First-principles data

Q: What does DFT-PBE give for ordered Al0.5Ga0.5Sb [P-4m2]?
A: The ΔHf is -0.16 eV per atom.

Task: estimate the PBE+D3 result for Mg2CdP2 [P-4m2].
Answer: ΔHf -0.35 eV per atom

Q: What does DFT-PBEsol give for Pt3Sb [I4/mmm] (remark: doubtful: it includes the strain energy of another functional's geometry)?
A: The ΔHf is -0.19 eV per atom.

Q: What does PET-OMat-S (machine-learned potential) give for ScTlS2 [R-3m]?
A: The ΔHf is -1.38 eV per atom.

Q: What does PET-OMat-S (machine-learned potential) give for AgCuIn2Se4 [I-4]?
A: The ΔHf is -0.43 eV per atom.

Task: estimate the DFT-PBE result for ordered Cs0.5Rb0.5O [Pmmn] (periodic 1/1 multilayer) (remark: doubtful: it includes the strain energy of another functional's geometry).
Answer: ΔHf -0.92 eV per atom

Q: What does PET-OMat-S (machine-learned potential) give for PtNi2Cu [P3m1]?
A: The ΔHf is 0.02 eV per atom.

Q: What does PET-OMat-S (machine-learned potential) give for ordered Mo0.5W0.5N [P-3m1] (periodic 1/1 multilayer)?
A: The ΔHf is -0.38 eV per atom.